Computed values

CaBi3O6 [R-3]
functional: r²SCAN+rVV10
ρ: 8.03 g/cm^3
energy above the convex hull of competing phases: 97 meV per atom
cohesion energy: 4.31 eV atom⁻¹
electronic DOS g(EF): 0.25 per eV per atom

LiMgIrGa [F-43m]
functional: r2SCAN
ρ: 8.44 g/cm^3
energy above the convex hull of competing phases: -25 meV per atom
cohesion energy: 3.82 eV atom⁻¹
electronic DOS g(EF): 0.32 per eV per atom

ScTi2N3 [C2/m]
functional: r2SCAN
ρ: 5.05 g/cm^3
energy above the convex hull of competing phases: 8 meV per atom
cohesion energy: 6.64 eV atom⁻¹
electronic DOS g(EF): 0.36 per eV per atom

perovskite lanthanum titanium trioxide [Pnma]
functional: r²SCAN+rVV10
ρ: 6.33 g/cm^3
energy above the convex hull of competing phases: -26 meV per atom
cohesion energy: 7.13 eV atom⁻¹
electronic DOS g(EF): 0.13 per eV per atom

α-dilanthanum trisulfide
functional: r²SCAN+rVV10
ρ: 4.98 g/cm^3
energy above the convex hull of competing phases: -77 meV per atom
cohesion energy: 6.08 eV atom⁻¹
experiment: density 4.9 g/cm³ (α, pycnometry); La2S3 (phase not stated): cohesive energy 6.04 eV per atom (heats of formation)

YRh3Sb [I4mm]
functional: r2SCAN
ρ: 9.08 g/cm^3
energy above the convex hull of competing phases: 85 meV per atom
cohesion energy: 5.20 eV atom⁻¹
electronic DOS g(EF): 0.59 per eV per atom

La23PtAl72 [P-6m2]
functional: PBEsol
ρ: 4.32 g/cm^3
energy above the convex hull of competing phases: 46 meV per atom
electronic DOS g(EF): 0.40 per eV per atom

SrCa26O27 [Fm-3m]
functional: r²SCAN0
ρ: 3.49 g/cm^3
energy above the convex hull of competing phases: 5 meV per atom

La3Ag3Sb4 [I-43d]
functional: r2SCAN
ρ: 7.60 g/cm^3
energy above the convex hull of competing phases: 52 meV per atom
cohesion energy: 3.95 eV atom⁻¹

Cu2HgSnSeS3 [Cm]
functional: r2SCAN
ρ: 5.84 g/cm^3
energy above the convex hull of competing phases: 27 meV per atom
cohesion energy: 3.22 eV atom⁻¹

Ca4Ag3In [R-3m]
functional: LDA
ρ: 5.27 g/cm^3
energy above the convex hull of competing phases: 15 meV per atom
electronic DOS g(EF): 0.56 per eV per atom

CdAl4Sb4S [R3m]
functional: r²SCAN+rVV10
ρ: 4.33 g/cm^3
energy above the convex hull of competing phases: 16 meV per atom
cohesion energy: 3.42 eV atom⁻¹

C40 VSi2 [P6422]
functional: revTPSS
ρ: 4.77 g/cm^3
electronic DOS g(EF): 0.68 per eV per atom
experiment: density 4.71 g/cm³ (C40, calculated from X-ray cell)

lanthanum dioxide carbonate [Ama2]
functional: r2SCAN
ρ: 5.33 g/cm^3
energy above the convex hull of competing phases: 23 meV per atom
cohesion energy: 6.74 eV atom⁻¹

XeTe2O2F10 [P21/c]
functional: r²SCAN+rVV10
ρ: 4.31 g/cm^3
energy above the convex hull of competing phases: 104 meV per atom
cohesion energy: 3.04 eV atom⁻¹
experiment: XeTe2O2F10 (Cmce): density 3.64 g/cm³ (X-ray density)

Ca3Zr2O7 [I4/mmm]
functional: r2SCAN
ρ: 4.06 g/cm^3
energy above the convex hull of competing phases: 177 meV per atom
cohesion energy: 6.49 eV atom⁻¹